Computed values

| Compound | Case | Functional | Highest normal-mode frequency (harmonic) [cm⁻¹] |
|---|---|---|---|
| [Hf(C2H4NO2)2(OH)3]- in aqueous media | pentagonal bipyramidal, singlet, ligand bound by 2 amine N and 2 carboxyl O; ligand, in any protonation state: glycinate | B3LYP-D4/C-PCM with no outer waters | 3850 |